Calculated properties

Q: What does r²SCAN+U and HSE06 give for Ag1 Co1 F5 (space group C2/c, no. 15)?
A: The maximum polar LO phonon wavenumber is 689 cm⁻¹.

Task: estimate the r²SCAN and HSE06 result for Ca2 Cu1 F6 (space group Cmce, no. 64).
Answer: maximum polar LO phonon wavenumber 568 cm⁻¹

Q: What does DFT (r2SCAN) give for H1 K1 O10 P3 Y1 (space group P-1, no. 2)?
A: The maximum polar LO phonon wavenumber is 2836 cm⁻¹.

Q: What does DFT (r2SCAN) give for Cu2CdSiSe2S2 (space group Fmm2)?
A: The maximum polar LO phonon wavenumber is 489 cm⁻¹.

Q: What does DFT (r2SCAN) give for AgScS2 (space group P-3m1)?
A: The maximum polar LO phonon wavenumber is 376 cm⁻¹.

Task: estimate the DFT (r2SCAN) result for RbNa3Li12Si4O16 (space group I4/m).
Answer: maximum polar LO phonon wavenumber 1022 cm⁻¹

Q: What does r²SCAN and r²SCAN+rVV10 give for As1 F1 S1 (space group P21/m, no. 11)?
A: The maximum polar LO phonon wavenumber is 596 cm⁻¹.

Task: estimate the r²SCAN and r²SCAN+rVV10 result for Ag2 Ba1 S4 Zr1 (space group I222, no. 23).
Answer: maximum polar LO phonon wavenumber 389 cm⁻¹

Q: What does DFT (r2SCAN) give for lithium hexafluoroniobate (LiNbF6) (space group R-3, no. 148)?
A: The maximum polar LO phonon wavenumber is 716 cm⁻¹.

Task: estimate the r²SCAN and r²SCAN+rVV10 result for SnP2Se3S3 (space group R3).
Answer: maximum polar LO phonon wavenumber 558 cm⁻¹

Q: What does DFT (r2SCAN) give for lithium hexafluoroplatinate(IV) (Li2PtF6) (space group P42/mnm, no. 136)?
A: The maximum polar LO phonon wavenumber is 641 cm⁻¹.

Task: estimate the r²SCAN+U and HSE06 result for Cl4 Cr1 Na2 (space group P21/c, no. 14).
Answer: maximum polar LO phonon wavenumber 338 cm⁻¹

Q: What does DFT (r2SCAN) give for β-Na2ThF6?
A: The maximum polar LO phonon wavenumber is 475 cm⁻¹.

Q: What does DFT (r2SCAN) give for Be1 N2 Sn1 (space group Pna21, no. 33)?
A: The maximum polar LO phonon wavenumber is 831 cm⁻¹.

Task: estimate the r²SCAN+U and PBEsol+U result for iron orthogermanate (Fe2GeO4) (space group I41/a, no. 88).
Answer: maximum polar LO phonon wavenumber 743 cm⁻¹

Task: estimate the r²SCAN+U and HSE06 result for Ba3 Ca1 Mo2 O9 (space group C2, no. 5).
Answer: maximum polar LO phonon wavenumber 809 cm⁻¹

Q: What does r²SCAN+U and HSE06 give for Al2 Cr1 Cu1 S8 Ti2 (space group Cm, no. 8)?
A: The maximum polar LO phonon wavenumber is 456 cm⁻¹.

Task: estimate the DFT (r2SCAN) result for F4 In2 Mg1 (space group C2/c, no. 15).
Answer: maximum polar LO phonon wavenumber 479 cm⁻¹

Task: estimate the r²SCAN+U and HSE06 result for double perovskite Ba2MnMoO6.
Answer: maximum polar LO phonon wavenumber 712 cm⁻¹

Task: estimate the r²SCAN+U and HSE06 result for Co1 Cr4 Mg1 O8 (space group F-43m, no. 216).
Answer: maximum polar LO phonon wavenumber 728 cm⁻¹

Q: What does DFT (r2SCAN) give for Ag5 Mg1 O6 Sb1 (space group P-31c, no. 163)?
A: The maximum polar LO phonon wavenumber is 637 cm⁻¹.

Task: estimate the DFT (r2SCAN) result for Zr(SO4)2 (space group Pnma).
Answer: maximum polar LO phonon wavenumber 1359 cm⁻¹

Task: estimate the DFT (r2SCAN) result for barium dititanate (BaTi2O5) (space group C2, no. 5).
Answer: maximum polar LO phonon wavenumber 888 cm⁻¹

Task: estimate the r²SCAN+rVV10 and HSE06 result for MnInAlSe4 (space group I-4).
Answer: maximum polar LO phonon wavenumber 384 cm⁻¹